According to HSE06 hybrid DFT, a neutral O-site vacancy (V$_{O}$) in Mn$_{7}$YO$_{12}$ [Im$\bar{3}$, cubic] (40 atoms per supercell) (remark: not the ground state; doubtful: the result may owe much to the strain of another method's geometry) has a total magnetization of the cell of 56.74 μB.
At the HSE12 level, the (100) Ruddlesden-Popper SnBa$_{2}$O$_{4}$ surface [I4/mmm, tetragonal] (6.2 Å slab) shows a CBM depth below vacuum of 1.50 eV.